DFT results

interface of InAlN (In content 18.75%) with AlGaN (Al content 56.25%) grown on GaN(0001) / HSE06+SOC / conduction-band offset (Al0.5625Ga0.4375N minus In0.1875Al0.8125N) 0.374 eV / computed bandgap of Al0.5625Ga0.4375N 4.217 eV
interface of AlGaSb (Al content 93.75%) with GaSb grown on GaSb(001) / HSE06+SOC / conduction-band offset (GaSb minus Al0.9375Ga0.0625Sb) -0.418 eV / valence-band offset (Al0.9375Ga0.0625Sb minus GaSb) -0.417 eV / computed bandgap of Al0.9375Ga0.0625Sb 1.423 eV / computed bandgap of GaSb 0.589 eV
interface of CdS with Zn0.9375Mg0.0625Se0.5Te0.5 grown on InP(001) / HSE06+SOC / conduction-band offset (Zn0.9375Mg0.0625Se0.5Te0.5 minus CdS) 0.942 eV / valence-band offset (CdS minus Zn0.9375Mg0.0625Se0.5Te0.5) -1.053 eV / computed bandgap of CdS 2.092 eV / computed bandgap of Zn0.9375Mg0.0625Se0.5Te0.5 1.982 eV
interface of KNbO3 with CaZrO3 grown on CaZrO3(001) / a dielectric-dependent hybrid+SOC (remark: this method failed a lab check: barrier for electrons) / conduction-band offset (CaZrO3 minus KNbO3) 2.739 eV
interface of Hg0.125Mg0.875S0.75Te0.25 with InP grown on InP(110) / HSE06+SOC (remark: this method failed a lab check: barrier for electrons) / conduction-band offset (InP minus Hg0.125Mg0.875S0.75Te0.25) -0.284 eV
interface of SiGe (Ge content 96.875%) with AlPSb (Sb content 43.75%) grown on MgS0.9375Se0.0625(110) / HSE06+SOC (remark: this method failed a lab check: barrier for electrons) / conduction-band offset (AlP0.5625Sb0.4375 minus Si0.03125Ge0.96875) -0.219 eV
interface of ZnCdTe (Zn content 25%) with CdTe grown on Hg0.4375Mg0.5625Te(110) / HSE06+SOC / conduction-band offset (CdTe minus Zn0.25Cd0.75Te) -0.017 eV / valence-band offset (Zn0.25Cd0.75Te minus CdTe) 0.000 eV / computed bandgap of Zn0.25Cd0.75Te 1.282 eV / computed bandgap of CdTe 1.266 eV
interface of ZnTe with AlSb grown on GaSb(110) / HSE06+SOC (remark: this method failed a lab check: barrier for electrons) / conduction-band offset (AlSb minus ZnTe) -0.063 eV
In0.4375Al0.5625As/In0.5625Ga0.4375As on InP(001) / HSE06+SOC / conduction-band offset (In0.5625Ga0.4375As minus In0.4375Al0.5625As) -0.624 eV / valence-band offset (In0.4375Al0.5625As minus In0.5625Ga0.4375As) -0.303 eV / computed bandgap of In0.4375Al0.5625As 1.528 eV / computed bandgap of In0.5625Ga0.4375As 0.601 eV
interface of AlAsP (P content 31.25%) with InGaP (In content 31.25%) grown on Al0.1875Ga0.8125As(001) / HSE06+SOC / conduction-band offset (In0.3125Ga0.6875P minus AlAs0.6875P0.3125) 0.272 eV / valence-band offset (AlAs0.6875P0.3125 minus In0.3125Ga0.6875P) -0.244 eV / computed bandgap of AlAs0.6875P0.3125 1.925 eV / computed bandgap of In0.3125Ga0.6875P 1.953 eV
interface of AlGaP (Al content 68.75%) with GaAsP (P content 50%) grown on Al0.0625Ga0.9375P(001) / HSE06+SOC / conduction-band offset (GaAs0.5P0.5 minus Al0.6875Ga0.3125P) 0.410 eV / valence-band offset (Al0.6875Ga0.3125P minus GaAs0.5P0.5) -0.797 eV / computed bandgap of Al0.6875Ga0.3125P 2.206 eV / computed bandgap of GaAs0.5P0.5 1.819 eV
interface of GaSb with In0.125Ga0.875As0.0625Sb0.9375 grown on GaSb(001) / HSE06+SOC / conduction-band offset (In0.125Ga0.875As0.0625Sb0.9375 minus GaSb) -0.163 eV / valence-band offset (GaSb minus In0.125Ga0.875As0.0625Sb0.9375) -0.013 eV / computed bandgap of GaSb 0.589 eV / computed bandgap of In0.125Ga0.875As0.0625Sb0.9375 0.413 eV
interface of In0.0625Al0.8125Ga0.125As with Al0.9375Ga0.0625As0.8125Sb0.1875 grown on GaAs(110) / HSE06+SOC / conduction-band offset (Al0.9375Ga0.0625As0.8125Sb0.1875 minus In0.0625Al0.8125Ga0.125As) -0.161 eV / valence-band offset (In0.0625Al0.8125Ga0.125As minus Al0.9375Ga0.0625As0.8125Sb0.1875) -0.277 eV / computed bandgap of In0.0625Al0.8125Ga0.125As 1.898 eV / computed bandgap of Al0.9375Ga0.0625As0.8125Sb0.1875 1.460 eV
In0.25Al0.0625Ga0.6875Sb/In0.6875Al0.3125As0.5Sb0.5 on GaSb(001) / HSE06+SOC / conduction-band offset (In0.6875Al0.3125As0.5Sb0.5 minus In0.25Al0.0625Ga0.6875Sb) -0.196 eV / valence-band offset (In0.25Al0.0625Ga0.6875Sb minus In0.6875Al0.3125As0.5Sb0.5) 0.386 eV / computed bandgap of In0.25Al0.0625Ga0.6875Sb 0.484 eV / computed bandgap of In0.6875Al0.3125As0.5Sb0.5 0.674 eV
interface of Ca0.5Pb0.5SnO3 with PbSnO3 grown on PbSnO3(001) / a dielectric-dependent hybrid+SOC (remark: this method failed a lab check: barrier for electrons) / conduction-band offset (PbSnO3 minus Ca0.5Pb0.5SnO3) -0.277 eV
interface of PbHf0.5Ge0.5O3 with YScO3 grown on PbHf0.5Ge0.5O3(001) / a dielectric-dependent hybrid+SOC (remark: this method failed a lab check: barrier for electrons) / conduction-band offset (YScO3 minus PbHf0.5Ge0.5O3) 2.531 eV